Task: estimate the vdW-DF3-opt2 result for BaCuScSe₃ [#63].
Answer: total magnetic moment per atom 0.00 μB/atom

Q: What does r²SCAN+rVV10 give for Mg₃PCl₃ [#221]?
A: The total magnetic moment per atom is 0.00 μB/atom.

Q: What does r²SCAN+U give for Sr₄Co₃IrO₁₂ [#1]?
A: The total magnetic moment per atom is 0.00 μB/atom.

Q: What does DFT (PBE) give for AlZrF6 [Fm-3m]?
A: The total magnetic moment per atom is 0.12 μB/atom.

Task: estimate the HSE06 hybrid DFT result for MgBeSe2 [I-42d].
Answer: total magnetic moment per atom 0.00 μB/atom

Q: What does optB86b-vdW give for LuBiSeS₂ [#160]?
A: The total magnetic moment per atom is 0.00 μB/atom.

Q: What does r2SCAN meta-GGA give for huntite-type gadolinium aluminum borate?
A: The total magnetic moment per atom is 0.35 μB/atom.

Q: What does DFT (PBE) give for Y2CoZn [Pmn21]?
A: The total magnetic moment per atom is 0.00 μB/atom.

Task: estimate the r²SCAN+rVV10 result for BaMgI₄ [#125].
Answer: total magnetic moment per atom 0.00 μB/atom

Task: estimate the DFT (PBE) result for MoNi8 [I4/mmm].
Answer: total magnetic moment per atom 0.04 μB/atom

Task: estimate the r2SCAN meta-GGA result for CsCd4Bi3 [P4/mmm].
Answer: total magnetic moment per atom 0.00 μB/atom

Q: What does r²SCAN+rVV10 give for CsHgCl₃ [#123]?
A: The total magnetic moment per atom is 0.00 μB/atom.

Q: What does r²SCAN+rVV10 give for NiMnSe3 [P-3m1] (remark: the magnetic order is undecided)?
A: The total magnetic moment per atom is 0.66 μB/atom.

Q: What does r2SCAN meta-GGA give for Li₄Sr₃Ge₂N₆ [#12]?
A: The total magnetic moment per atom is 0.00 μB/atom.

Task: estimate the DFT (PBE) result for CuBe₂GaS₄ [#31].
Answer: total magnetic moment per atom 0.00 μB/atom

Task: estimate the DFT (PBE) result for TiHg [#123].
Answer: total magnetic moment per atom 0.00 μB/atom

Task: estimate the r²SCAN+rVV10 result for ordered AgI₀.₈Br₀.₂ [#71].
Answer: total magnetic moment per atom 0.00 μB/atom

Q: What does r2SCAN meta-GGA give for MgV₂H₇ [#139]?
A: The total magnetic moment per atom is 0.00 μB/atom.

Q: What does r2SCAN meta-GGA give for KFe(CN)₃ [#160]?
A: The total magnetic moment per atom is 0.00 μB/atom.

Task: estimate the HSE06 hybrid DFT result for Ag5Cl7 [I4/mmm].
Answer: total magnetic moment per atom 0.00 μB/atom

Q: What does r2SCAN meta-GGA give for URhGa₂ [#63] (remark: the magnetic order is undecided)?
A: The total magnetic moment per atom is 0.00 μB/atom.

Task: estimate the r²SCAN+U+rVV10 result for Sr₂CoO₃Cl [#11].
Answer: total magnetic moment per atom 0.00 μB/atom

Task: estimate the r2SCAN meta-GGA result for SbXeF₉ [#1].
Answer: total magnetic moment per atom 0.00 μB/atom

Q: What does r2SCAN meta-GGA give for RbEuTa2O7 [P4/mmm]?
A: The total magnetic moment per atom is 0.55 μB/atom.

Q: What does r2SCAN meta-GGA give for Cs₂KCeF₆ [#225]?
A: The total magnetic moment per atom is 0.10 μB/atom.

Task: estimate the DFT-LDA result for LiZn2AlTe4 [I-42m].
Answer: total magnetic moment per atom 0.00 μB/atom

Q: What does r²SCAN+rVV10 give for ReTcF8 [P4/mmm]?
A: The total magnetic moment per atom is 0.00 μB/atom.

Q: What does r²SCAN+rVV10 give for LiIrSe₂ [#164]?
A: The total magnetic moment per atom is 0.00 μB/atom.

Q: What does r²SCAN+rVV10 give for BiPt₂Te₃ [#164]?
A: The total magnetic moment per atom is 0.00 μB/atom.

Q: What does HSE06 hybrid DFT give for lithium indium diselenide (LiInSe₂) [#166]?
A: The total magnetic moment per atom is 0.00 μB/atom.

Q: What does r2SCAN meta-GGA give for TaVSi [#129]?
A: The total magnetic moment per atom is 0.00 μB/atom.

Q: What does r2SCAN meta-GGA give for Sr₄Al₆O₁₂S [#217]?
A: The total magnetic moment per atom is 0.00 μB/atom.